DFT results

1. Sr2MgCu2 [Immm], (001) surface: r2SCAN+rVV10 γ_surf 0.7 J/m^2
2. ScVO4 [Cmcm]: r²SCAN formation enthalpy -3.1 eV per atom
3. CoB [Cmcm], (101) surface, no spin: r²SCAN γ_surf 2.4 J/m^2
4. Pd20Te7 [R-3]: r²SCAN equilibrium crystal shape (ECS) elongation 1, flatness of the equilibrium crystal habit 1.027, proportion of the equilibrium particle surface occupied by the dominant facet type 27 %, ⟨γ⟩_Wulff 0.88 J/m^2, formation energy at a particle size of 5 nm -0.167 eV per atom, sphericity of the Wulff shape 0.97
5. zinc-blende GeSi: HSE calculated minimum direct band gap 2.54 eV, calculated band-gap energy (incl. SOC) 1.03 eV; vs experimental value: Si0.5Ge0.5 (alloy, amorphous): optical gap = 1.45 eV (film, hydrogenated a-Si,Ge:H, about 50 at.% Ge, glow discharge, Tauc plot)
6. K3Ta3O12B2(20-21) slab [P-62m]: r²SCAN (remark: perhaps lowered by a distortion) γ_surf 1.4 J/m^2
7. Mo2ScO6 [P42/mnm]: HSE (remark: the magnetic order is undecided) magnetization M 0.3 μB/atom
8. SrBa2TeO6 [R-3]: r2SCAN+rVV10 volume 16 Å³ per atom
9. Se2O5(100) slab [P21/c]: r2SCAN+rVV10 γ_surf 0.1 J/m^2
10. Mg2BaO3 [Immm]: derived from r2SCAN, and from the RPA on the lowest face (on RPBE's orbitals, with r2SCAN's relaxation) KIc (Griffith, RPA) 0.576 MPa √m
11. Y3Si2(310) slab [P4/mbm]: r²SCAN γ_surf 1.3 J/m^2
12. CrNi6In [P4/mmm]: r²SCAN mass per unit volume 9.17 g/cm^3, decomposition energy ΔEd (compound minus competing phases) 48 meV/atom, cohesive energy of the solid 4.23 eV per atom, DOS at the Fermi level 0.99 per eV per atom
13. RuZr7Sr8O24(1-10) slab [P-1]: r²SCAN γ_surf 1.4 J/m^2
14. Pd4Gd3Si4(107) slab [Immm]: r2SCAN+rVV10 E_vac − EF 4.1 eV
15. Mn5GeSi2 [Cmcm]: r2SCAN+rVV10 K0 147 GPa
16. Zr6O11 [Pmm2]: HSE calculated band gap 1.2 eV
17. Ca2Mg2Al15 [R-3m], (01-15) surface: r²SCAN γ_surf 0.8 J/m^2
18. Ga2SiS [I-42d]: TASK calculated offset of the lowest direct gap above the band gap from the TASK meta-GGA 0.23 eV
19. Fe5Ni [Cmmm]: r2SCAN+rVV10 modulus of rigidity (G) 82 GPa, E 214 GPa
20. CaNiGe2O6 [C2/c], (010) surface: r²SCAN γ_surf 0.9 J/m^2
21. ZnHgCa2Se4 [I-42m], neutral zinc vacancy: r²SCAN total magnetic moment change ΔM upon vacancy formation 0.00 μ_B
22. In2TiO5 [Pnma], Nd on Ti's site: r2SCAN, against HSE06's band edges donor ionization energy 2.49 eV, acceptor energy level EA measured from the top of the valence band 1.20 eV, deepest defect level measured from the nearest band edge 1.20 eV
23. KAg2PS4 [I-42m], permittivity: HSE06: an optimally tuned hybrid (PBE-based, from HSE06's permittivity) tuned fraction of short-range exact exchange 30.0 %, spatial spread of the Wannier orbital on which the hybrid functional is tuned 3.04 Å²
24. ZnNaAs [P4/nmm]: HSE magnetization M 0.0 μB/atom